Computed values

## amorphous In-Ga oxide (In:Ga = 1:1), O atom (bonded to 1 In and 2 Ga; 3.89 Å from the defect) at interstitial H (charge -1; as H on metal; nearest metals In at 1.8 Å, In at 2.2 Å, In at 2.5 Å, Ga at 3.0 Å and Ga at 3.2 Å)
LAK on r²SCAN geometries results
remark: such values missed their lab check; a learned potential made the glass; usually not the lowest form at this charge
quadrupole coupling C_Q of ¹⁷O: 5.53 MHz

## HfSi2 [Cmcm, No. 63], interstitial nitrogen paired with a vacant silicon site, vacancy on the 4c Si site whose nearest neighbor is Si at 2.58 Å, in a hole beside the vacant site
r²SCAN results
relaxation volume (216-site supercell): 6.5 Å³
distance from the defect atom to the nearest Si atom: 1.86 Å
distance from the N defect atom to the center of the vacant site: 2.01 Å
Bader charge of the N defect atom: -2.10 e

## amorphous SiO2 bearing 4.1 fluorine atoms per square nanometer, surface Si atom (bonded to 4 O, and to N of the adsorbate; 1.2 Å below the adsorbate-free surface's top heavy atom) beside intact adsorbed HfCp(NMe2)3, coverage = 0.69/nm2
r²SCAN+rVV10 results
remark: one small patch, and a learned potential made the glass; the surface is metastable, as it has a lower form
shortest bond length Si-O: 1.67 Å
longest bond length Si-O: 1.81 Å
bond length Si-N (to the adsorbate): 1.86 Å

## Mg-doped wurtzite BeO with Mg on 4.17% of cation sites, fully relaxed, single Be46Mg2O48 SQS
HSE06 on r²SCAN+rVV10 geometries results
remark: this method missed its lab check
calculated band gap (counting any defect levels): 9.21 eV

## gas-phase dissociative ionization e⁻ + GaCp3 → GaCp2 + Cp⁺ + 2 e⁻
PBE0-D3(BJ)//ωB97X-D3(BJ) results
remark: not checked against measurements
thermochemical threshold energy at 0 K: 10.73 eV

## β-Ga2O3 [C2/m], Ca on Ga's site next to interstitial Li, charge +1, spin 1/2, on the Ga site with 6 O at a mean 2.00 Å, about C1 symmetry, nucleus: Ca with 6 O at 2.14 to 2.31 Å, part of the defect, 2.31 Å from the atom with the most spin
PBEsol on HSE06 geometries results
quadrupole coupling eQVzz/h of ⁴³Ca: -3.38 MHz
net spin on the atom (in its Voronoi cell): -0.003 electrons

## single Au adatom on 1.5% biaxially tensile-strained Ru(0001)
r²SCAN+rVV10 results
remark: the program warned about an electronic state
distance to the nearest Ru atom (at the easiest hop's saddle): 2.61 Å
height above the clean surface's outermost atom (at the easiest hop's saddle): 2.18 Å
Bader charge (at the easiest hop's saddle): -0.28 e
magnitude of its Hirshfeld spin moment (at the easiest hop's saddle): 0.00 μB

## a-InGaZnO (In:Ga:Zn = 1:1:2), Zn atom (bonded to 4 O; 3.31 Å from the defect) at an O vacancy with one H 2.1 Å away (charge -1; as H on metal; the missing O was bonded to 1 Ga and 3 Zn; the metals nearest to the vacant site are Ga at 1.5 Å, Zn at 1.7 Å, Zn at 1.8 Å, Zn at 2.0 Å and Zn at 3.3 Å)
r²SCAN results
remark: not checked against measurements; a learned potential made the glass; it may ionize in a larger cell; metals trap two of the electrons, and in HSE06 such forms are almost never as stable as charge +1; without the cell's charged background, about 0.2 eV higher per unit of positive charge; with the core hole its sign may differ
initial-state Zn 1s binding-energy shift (relative to its element's mean in the defect-free film): 0.09 eV
initial-state Zn 1s binding-energy shift (relative to the same atom without the defect): -0.05 eV